Computed values

* NaFeO6I(11-20) slab in P312, film thickness 5.0 Å: PBEsol surface energy 0.95 J/m2
* Ti4Ir3 in P6_3/m, neutral carbon at an interstitial site (C_i), 28-atom supercell, Ti-rich conditions: LDA (remark: doubtful: it includes the strain energy of another functional's geometry) defect formation energy -1.35 eV
* TaWMo4P6 in P1, neutral P vacancy (site 1 of 2), 36-atom cell: HSE06 density of states within about 0.4 eV of the Fermi level 0.419 states/eV per atom
* CuZn3Ga in Cmcm: r²SCAN volume 14.3 Å³/atom